crystal; symmetry; case; method; volume [Å³/atom]
monoclinic WTa2C3; C2/m, No. 12; P = 5 GPa; PBEsol; 10.5
cubic Ca3AsF3; Pm-3m, No. 221; -; PBEsol; 21.6
tetragonal Ga2Co3Mn3; P-4m2, No. 115; -; PBEsol; 11.6
rhombohedral ordered Sn0.5Ge0.5S0.5Te0.5; R3m, No. 160; -; rev-vdW-DF2; 26.3